DFT results

r2SCAN run on Ti3VRe2O (Fd-3m, #227) finished: energy of formation = -1.05 eV/atom
r2SCAN run on Hf4Zr12C15 (Im-3m, #229) finished: mean surface energy of the equilibrium shape = 1.77 J/m², flatness of the equilibrium shape = 1, elongation of the equilibrium shape = 1, formation energy of a 5 nm particle = -0.791 eV per atom
r2SCAN run on La2ScGaO6 (P2_1/c, #14) finished: Young's modulus = 218 GPa
r2SCAN run on Ti3C2As (P6_3/mmc, #194), rich: C finished: surface energy of the lowest termination of the easiest face at the C-rich limit = 0.88 J/m², work function of the lowest termination of the easiest face at the C-rich limit = 5.60 eV
r2SCAN+rVV10 run on BiAlGeO6 (P312, #149) finished: density = 7.26 g/cm³, energy above competing phases = 45 meV/atom, cohesive energy = 4.98 eV/atom
r2SCAN run on Sr5CuIr4O18 (P1, #1) finished: energy of formation = -1.67 eV/atom
HSE06 run on BeTe (P6_3mc, #186) finished: volume = 22.3 Å³/atom
r2SCAN run on LiRhZnSn (F-43m), (110) surface finished: adsorption energy of whole H2 in r2SCAN = -0.20 eV
HSE06 run on Tb2CdS4 (Pnma, #62) (remark: 4f levels left out) finished: theoretical band gap = 3.26 eV
r2SCAN run on Li2MnN (P6/mmm, #191) finished: shear modulus = 56 GPa, Young's modulus = 134 GPa
r2SCAN+rVV10 run on Ba4Sc7HfZr4SbS23 (P1, #1) finished: net moment = 0.00 μB/atom
r2SCAN+rVV10 run on Cs2GaAlTe4 (C2), (010) surface (remark: about 0.4 eV less on a face of like energy) finished: semilocal electron affinity = 2.61 eV, semilocal ionisation energy = 4.54 eV
r2SCAN run on Bi2TiO5 (Cm, #8) finished: energy of formation = -2.06 eV/atom
r2SCAN run on HfTiBC(010) surface (Cmcm, #63) (remark: on the Ti side of (010), with the saddle 0.25 eV below the gas) finished: barrier to splitting gaseous NH3 in r2SCAN = 0.00 eV
r2SCAN run on SrMo4Re2Se8 (P-1), (1-10) surface finished: surface energy = 0.43 J/m2
HSE06 run on CdGa2P4H4 (I-4, #82) finished: complexity factor of the holes in HSE06 = 1.1, hole mass in HSE06, in the lightest direction = 0.78 mₑ, hole mass in HSE06, in the heaviest direction = 0.86 mₑ, least vertical distance from the holes' band to the next, near its edge, in HSE06 = 0.05 eV, assured complexity factor of the holes in HSE06 = 1.1, assured density-of-states mass of the holes in HSE06 = 0.88 mₑ
r2SCAN run on AgAl31O48 (R3, #146) finished: bulk modulus = 252 GPa
r2SCAN run on Sc9Hg4B16 (P-6m2, #187) finished: mean surface energy of the equilibrium shape = 0.80 J/m², share of the equilibrium shape on its main form of face = 74 %, flatness of the equilibrium shape = 5.8, elongation of the equilibrium shape = 1, sphericity of the equilibrium shape = 0.58, formation energy of a 5 nm particle = -0.640 eV per atom
r2SCAN+D4 run on LiC32O4N2H33 (P1) finished: energy of formation = -0.14 eV/atom
r2SCAN+rVV10 run on Be4PoSe3 (Pmn21) finished: shear modulus = 48 GPa, Young's modulus = 119 GPa
r2SCAN run on LaPt4Au (F-43m) finished: volume = 18.5 Å³/atom
PBEsol run on Ti2WNi (Fm-3m, #225) finished: theoretical band gap = 0.00 eV
r2SCAN run on ordered In0.5Al0.5As (P-4m2, #115) finished: density = 4.74 g/cm³, energy above competing phases = 20 meV/atom, cohesive energy = 3.42 eV/atom
r2SCAN run on LiAgHgSnS4 (I-4, #82) finished: bulk modulus = 46 GPa
r2SCAN run on CuFeS2 (Pna2_1, #33) finished: net moment = 0.00 μB/atom
r2SCAN run on Mg3Ni4P4(110) surface (Immm, #71), treated as non-magnetic finished: work function = 3.97 eV
r2SCAN+U run on Rb2CoTe3O12 (P4_332, #212) finished: volume = 13.8 Å³/atom
r2SCAN run on PtIn (C2/m), (11-1) surface finished: work function = 4.34 eV
r2SCAN run on Sc3Ni2Zn (Fd-3m, #227) finished: net moment = 0.00 μB/atom
r2SCAN run on PbGd15O24 (P-1, #2) (remark: the magnetic order is undecided) finished: largest atomic moment = 6.86 μB, magnetisation = 0.00 T, lead of parallel spins over the best other order = -4.6 meV per magnetic atom
r2SCAN+rVV10 run on SrPdSn2O6 (Cmmm, #65) finished: bulk modulus = 174 GPa
r2SCAN+rVV10 run on MgBeInAsTe2 (P6_3mc, #186) finished: bulk modulus = 51 GPa